Simulation summary

## Sc₃Te₂Se (P3̄m1, #164)
HSE06 results
cell volume per atom: 23.4 Å^3/atom

## GaCo₃ (I4/mmm, #139)
PBEsol+DMFT results
long-time d-shell moment in the paramagnet (maximum over sites): 1.607 μB
largest instantaneous d-shell magnetic moment: 1.870 μB
mass enhancement m*/m: 5.492